PBE0-D3(BJ)/SMD//B3LYP-D4 run on aqueous reaction with reactants S(O)2(OH)(OOH) and SiH3(GeH3) and products H2SO4 and SiH2(OH)(GeH3), 1 M undissociated species in pure water, implicit solvent only (remark: checked against only a few measurements) finished: ΔG at 25 °C = -422.9 kJ/mol
binary-encounter-Bethe (BEB) theory on G0W0 levels//ωB97X-D3(BJ) run on gaseous GeH2(NHMe2), name: (dimethylamine)dihydridogermanium (remark: this method missed its lab check) finished: maximum of the total ionization cross section σ_ion(E) for electron collisions = 13.9 Å²
HSE06 on r2SCAN geometries run on non-crystalline In–Ga–Zn oxide with [In]:[Ga]:[Zn] = 3:1:2, Zn atom (neighbours O at 1.95, 1.97 and 2.00 Å; H at 1.64 Å; nearest metal Zn at 3.12 Å; 1.64 Å from the defect) at two interstitial H from a split H2 (charge 0; as one H on metal and a hydroxyl; the metals nearest to either H are Zn at 1.6 Å, Zn at 1.9 Å, Ga at 2.3 Å, Zn at 2.5 Å and In at 2.7 Å) (remark: such values missed their lab check; a learned potential made the glass; includes a lasting rearrangement of the glass; the sign means little, as η is near 1) finished: ⁶⁷Zn quadrupolar coupling constant C_Q = 19.3 MHz, electric-field-gradient (EFG) asymmetry η = 0.90
r2SCAN ΔSCF on r2SCAN+rVV10 geometries run on bare alpha-Al2O3 (0001), F atom (bonded to S; F-S 1.60 Å) of intact adsorbed SF4, coverage 0.73 × 10¹⁴ cm⁻² (remark: not checked against measurements; partly dissociated, with a bond stretched by over 18%; at best metastable, as a reacted form is lower) finished: initial-state part of the F 1s shift (relative to F bonded to S in gaseous SF4, 1.56 Å from its heavy neighbour) = -0.50 eV